Calculated properties

Within WC, Cu3Te2 in #99 is found to have a density of electronic states g(E) within roughly 0.2 eV on either side of the Fermi level of 0.397 states/eV per atom.